With rev-vdW-DF2, we obtain for scission of Ti(C6H6)2* into Ti(C6H6)* and C6H6* on Si-terminated TiSi2 (111) in the C54 structure, precovered with 8.8 Cl atoms per nm² (surface cell area 1.82 nm²) (remark: the layer has a lower arrangement that the search missed; the barrier may be far too high, as the path may not begin at the reactant's lowest pose; the surface itself rearranges; the layer rearranges into a higher form than its reference, and a lower one may exist; may include a further rebuilding of the surface; DFT didn't follow the whole path) a dTS(Ti-C), breaking bond of 2.45 Å, an imaginary frequency of the transition state (magnitude, rigid slab) of 114 cm^-1, a net Bader charge of the adsorbate at the transition state of 1.31 e and a zero-point energy contribution to the forward activation barrier of 0.00 eV.